compound	system	theory	remark	q for all EF within the Si band gap [e]
Si dangling bond (backed by two O and one Si) with added O near the interface of SiO2 on Si(110)	1.4 Å into the amorphous SiO2 from interface 1	r²SCAN	one site in one model; shallow levels aren't counted; a lower structure may be missing; the passivant also bonds to other atoms	-1
Si dangling bond (backed by two Si and one O) with added H near the interface of La-doped HfO2/SiO2 on Si(001)	0.5 Å into the Si from interface 1, the upper (001) face of Si against SiO2	r²SCAN	one site in one model; shallow levels aren't counted; a lower structure may be missing	0.00